| compound | space group | functional | remark | frequency of the strongest infrared line [cm⁻¹] |
|---|---|---|---|---|
| RbLuMgS3 | Cmcm | r2SCAN | with a line 95% as strong at 151 cm⁻¹ | 186 |
| Ba4Fe2S4I5 | I4/m | r2SCAN | with a line 82% as strong at 283 cm⁻¹ | 374 |